Computed values

| Compound | System | Theory | Remark | Result |
|---|---|---|---|---|
| amorphous SiO2 with 4.1 OH per 100 Å² of surface | reaction [C11H19O2]* + HfCl4 → Cl* + [C11H19O2]HfCl3 at a full inhibitor layer of 2,2,6,6-tetramethyl-3,5-heptanedione (enol) (bound by Hthd + OH* → C11H19O2* + H2O; 1.4 per nm²), surface cell area 1.45 nm² | r2SCAN+rVV10 | not checked against measurements; one patch of a glass that a learned potential made; the reference layer relaxed to a lower form; the slab has a lower form | ΔE_rxn (separated reactants → adsorbed products) -0.22 eV; reaction energy to the fully separated products, referenced to the separated reactants -0.04 eV |
| low-density non-crystalline InGaZnO4 (mass density 5.53 g/cm³) | In atom (bonded to 6 O; 3.59 Å from the defect) at an O vacancy holding two H (charge +2; as one H on metal and a hydroxyl; the missing O was bonded to 1 In, 1 Ga and 1 Zn; nearest metals Zn at 1.9 Å, In at 2.1 Å, Ga at 2.7 Å, Zn at 3.4 Å and Zn at 3.4 Å) | HSE06 on r2SCAN geometries | such values missed their lab check, which had only other elements; a learned potential made the glass | QCC C_Q for In-115 -230 MHz |